near-interfacial V_O defect with one H atom added, a-ZrO₂ on a-Al₂O₃, 0.1 Å into the amorphous Al2O3 from interface 1 by HSE (remark: one site in one model; not checked against measurements) -> hydrogen binding energy with respect to interstitial H 5.8 Å into amorphous ZrO₂ (positive = bound), Fermi level at the conduction-band minimum of amorphous ZrO₂ 0.20 eV